Calculations on tetragonal Heusler Rh₂FeSn with r²SCAN+SOC yield a local orbital moment on Rh for spin quantisation along the c axis of 0.030 μB, a local orbital moment on Fe for spin quantisation along the c axis of 0.065 μB, a μ_orb of Rh (spins ∥ a) of 0.027 μB and a μ_orb of Fe (spins ∥ a) of 0.054 μB.
Calculations on cubic InAs(100) on cubic GaSb(100), fit 2 with r²SCAN+rVV10 yield an interfacial separation energy per unit area of 1.74 J/m^2 and an interface dipole of -0.02 eV.
Calculations on V on Cu's site in CuCdAlTe3 (Cm) with DD-RSH-CAM yield a (+/0) defect level above the top of the valence band of 1.84 eV and a donor ionization energy (+/0) of 0.05 eV.
With DFT-r2SCAN, we obtain for bilayer manganite Sr₂LaMn₂O₇ a Curie point temperature of 271 K, a mean-field ordering temperature of 425 K, a Weiss temperature θW of 425 K, a magnon energy bandwidth of 102 meV, a spin stiffness D of 141 meV Å² and an exchange stiffness coefficient of 2.6 pJ/m.